DFT results

the RuHCl<sub>2</sub> + Cl⁺ + 2e⁻ channel in the electron ionization of gas-phase RuHCl<sub>3</sub> was studied in B2GP-PLYP-D3(BJ)//ωB97X-D3(BJ) (remark: not checked against measurements; a ground state's spin is unsure), where its thermochemical threshold E<sub>th</sub>(0 K) equals 15.50 eV.
Within B2GP-PLYP-D3(BJ)//ωB97X-D3(BJ), the gas-phase dissociative ionization e⁻ + NMe2Pr → (CH3)2NCH2CH2 + CH3⁺ + 2 e⁻ (parent molecule: N,N-dimethylpropylamine) (remark: this method's mean absolute error is over its lab check's limit) is found to have a thermochemical threshold E<sub>th</sub>(0 K) of 13.44 eV.
the dissociation of an isolated NbF<sub>3</sub>Cl<sub>2</sub> molecule into NbF<sub>2</sub>Cl<sub>2</sub> and F⁻ upon capture of a free electron was studied in PBE0-D3(BJ)//ωB97X-D3(BJ) (remark: not checked against measurements), where its thermochemical threshold E<sub>th</sub>(0 K) equals 1.52 eV.
Within ωB97M-V//ωB97X-D3(BJ), the gas-phase ion-pair formation e⁻ + Si(tBu)Cl2 → Si(tBu)Cl⁺ + Cl⁻ + e⁻ (remark: not checked against measurements) is found to have a thermochemical threshold E<sub>th</sub>(0 K) of 7.77 eV.
Within ωB97M-V//ωB97X-D3(BJ), the gas-phase dissociative ionization e⁻ + Ag(MeCp) → Ag⁺ + MeCp + 2 e⁻ (remark: not checked against measurements) is found to have a thermochemical threshold E<sub>th</sub>(0 K) of 8.70 eV.
e + PtI → Pt+ + I- + e (ion-pair production, gas phase) was studied in B2GP-PLYP-D3(BJ)//ωB97X-D3(BJ) (remark: not checked against measurements), where its thermochemical threshold E<sub>th</sub>(0 K) equals 8.55 eV.
the gas-phase ion-pair formation e⁻ + BCl2(NHMe) → BCl(NHMe)⁺ + Cl⁻ + e⁻ was studied in r2SCAN-D4//ωB97X-D3(BJ) (remark: not checked against measurements), where its thermochemical threshold E<sub>th</sub>(0 K) equals 8.22 eV.
the gas-phase dissociative electron attachment e⁻ + AlMe2(SMe) → AlMe2⁻ + SMe was studied in B2GP-PLYP-D3(BJ)//ωB97X-D3(BJ) (remark: not checked against measurements), where its thermochemical threshold E<sub>th</sub>(0 K) equals 3.10 eV.
Within ωB97M-V//ωB97X-D3(BJ), the gas-phase ion-pair formation e⁻ + HfF4(OMe2) → HfF3(OMe2)⁺ + F⁻ + e⁻ (remark: not checked against measurements) is found to have a thermochemical threshold E<sub>th</sub>(0 K) of 9.28 eV.
the gas-phase dissociative electron attachment e⁻ + InMe2(OMe) → InMe(OMe)⁻ + CH3 was studied in PBE0-D3(BJ)//ωB97X-D3(BJ) (remark: not checked against measurements), where its thermochemical threshold E<sub>th</sub>(0 K) equals 0.89 eV.
dissociative electron ionisation of an isolated FeCl<sub>2</sub>(CO)<sub>4</sub> molecule into FeCl(CO)<sub>4</sub>⁺, atomic chlorine and 2 outgoing electrons was studied in ωB97M-V//ωB97X-D3(BJ) (remark: not checked against measurements; a ground state's spin is unsure), where its thermochemical threshold E<sub>th</sub>(0 K) equals 10.68 eV.
Within r2SCAN-D4//ωB97X-D3(BJ), the gas-phase ion-pair formation e⁻ + CrO2HEt → Cr(O)HEt⁺ (rearranged) + O⁻ + e⁻ (remark: not checked against measurements; the double hybrid and the other functionals disagree) is found to have a thermochemical threshold E<sub>th</sub>(0 K) of 10.95 eV.
Within B2GP-PLYP-D3(BJ)//ωB97X-D3(BJ), the electron-induced heterolytic cleavage PtF<sub>4</sub> → PtF<sub>3</sub>⁺ + F⁻ in the gas phase (remark: not checked against measurements; a ground state's spin is unsure) is found to have a thermochemical threshold E<sub>th</sub>(0 K) of 11.18 eV.
Within r2SCAN-D4//ωB97X-D3(BJ), the gas-phase dissociative ionization e⁻ + HfCl2(OH) → HfCl(OH) + Cl⁺ + 2 e⁻ (remark: not checked against measurements; the spin-orbit correction may lower a closed shell slightly too much) is found to have a thermochemical threshold E<sub>th</sub>(0 K) of 18.46 eV.
the reaction WCl<sub>5</sub>(AsH<sub>3</sub>)(g) + e⁻ → WCl<sub>5</sub>⁻(g) + AsH<sub>3</sub>⁺(g) + e⁻ was studied in ωB97M-V//ωB97X-D3(BJ) (remark: not checked against measurements; far from the other functionals), where its thermochemical threshold E<sub>th</sub>(0 K) equals 6.61 eV.
Within ωB97M-V//ωB97X-D3(BJ), the gas-phase dissociative ionization e⁻ + LaCl2(NEtMe) → LaCl2 + NEtMe⁺ (rearranged) + 2 e⁻ (remark: not checked against measurements) is found to have a thermochemical threshold E<sub>th</sub>(0 K) of 9.03 eV.
the gas-phase dissociative ionization e⁻ + HfCp(NH2) → HfCp⁺ + NH2 + 2 e⁻ was studied in r2SCAN-D4//ωB97X-D3(BJ) (remark: not checked against measurements; a ground state's spin is unsure), where its thermochemical threshold E<sub>th</sub>(0 K) equals 10.31 eV.
the dissociation of an isolated SiOCl(OH) molecule into SiCl(OH) and O⁻ upon capture of a free electron was studied in CCSD(T)//ωB97X-D3(BJ) (remark: not checked against measurements), where its thermochemical threshold E<sub>th</sub>(0 K) equals 4.15 eV.
the gas-phase ion-pair formation e⁻ + ZnH(OSiMe3) → Zn(OSiMe3)⁺ (rearranged) + H⁻ + e⁻ was studied in PBE0-D3(BJ)//ωB97X-D3(BJ) (remark: not checked against measurements), where its thermochemical threshold E<sub>th</sub>(0 K) equals 8.87 eV.
the gas-phase ion-pair formation e⁻ + AcOMe → OAc⁻ + CH3⁺ + e⁻ (parent molecule: methyl acetate) was studied in r2SCAN-D4//ωB97X-D3(BJ) (remark: not checked against measurements), where its thermochemical threshold E<sub>th</sub>(0 K) equals 10.48 eV.
the gas-phase dissociative electron attachment e⁻ + AsMe2(iPr) → AsMe(iPr)⁻ + CH3 was studied in r2SCAN-D4//ωB97X-D3(BJ) (remark: not checked against measurements), where its thermochemical threshold E<sub>th</sub>(0 K) equals 1.81 eV.
Within B2GP-PLYP-D3(BJ)//ωB97X-D3(BJ), the gas-phase dissociative electron attachment e⁻ + ZrCl3(dmp) → ZrCl2(dmp)⁻ + Cl (dmp: 3-dimethylaminopropyl) (remark: not checked against measurements) is found to have a thermochemical threshold E<sub>th</sub>(0 K) of 4.54 eV.
the gas-phase dissociative ionization e⁻ + SiCpH2 → SiH2⁺ + Cp + 2 e⁻ was studied in r2SCAN-D4//ωB97X-D3(BJ) (remark: not checked against measurements), where its thermochemical threshold E<sub>th</sub>(0 K) equals 11.12 eV.
Within CCSD(T)//ωB97X-D3(BJ), the gas-phase dissociative electron attachment e⁻ + ScCl2(OEt) → ScCl(OEt)⁻ + Cl (remark: not checked against measurements; spin-contaminated) is found to have a thermochemical threshold E<sub>th</sub>(0 K) of 4.21 eV.
the gas-phase dissociative ionization e⁻ + Rh(SiH3)(CO)4 → Rh(SiH3)(CO)3 + CO⁺ + 2 e⁻ was studied in PBE0-D3(BJ)//ωB97X-D3(BJ) (remark: not checked against measurements), where its thermochemical threshold E<sub>th</sub>(0 K) equals 14.83 eV.
Within ωB97M-V//ωB97X-D3(BJ), the InFCl + Cl⁺ + 2e⁻ channel in the electron ionization of gas-phase InFCl<sub>2</sub> (remark: not checked against measurements) is found to have a thermochemical threshold E<sub>th</sub>(0 K) of 16.64 eV.
Within CCSD(T)//ωB97X-D3(BJ), the gas-phase ion-pair formation e⁻ + NiBr(NH2) → Ni(NH2)⁺ + Br⁻ + e⁻ (remark: not checked against measurements) is found to have a thermochemical threshold E<sub>th</sub>(0 K) of 7.99 eV.
Within r2SCAN-D4//ωB97X-D3(BJ), the gas-phase dissociative electron attachment e⁻ + CuCl(CO) → Cu(CO) + Cl⁻ (remark: not checked against measurements) is found to have a thermochemical threshold E<sub>th</sub>(0 K) of 1.51 eV.
Within CCSD(T)//ωB97X-D3(BJ), the gas-phase dissociative electron attachment e⁻ + TeH(NEtMe) → TeH + NEtMe⁻ (remark: not checked against measurements) is found to have a thermochemical threshold E<sub>th</sub>(0 K) of 1.06 eV.
the ionizing electron collision that splits a free PdCl molecule to give Cl + Pd⁺ + 2e was studied in B2GP-PLYP-D3(BJ)//ωB97X-D3(BJ) (remark: not checked against measurements; includes a large, rough spin-orbit shift), where its thermochemical threshold E<sub>th</sub>(0 K) equals 11.08 eV.
the gas-phase dissociative electron attachment e⁻ + SiH2BrI → SiHBrI⁻ + H was studied in r2SCAN-D4//ωB97X-D3(BJ) (remark: not checked against measurements), where its thermochemical threshold E<sub>th</sub>(0 K) equals 1.04 eV.
Within ωB97M-V//ωB97X-D3(BJ), the gas-phase ion-pair formation e⁻ + PO(OMe) → P(OMe)⁺ + O⁻ + e⁻ (remark: not checked against measurements) is found to have a thermochemical threshold E<sub>th</sub>(0 K) of 13.56 eV.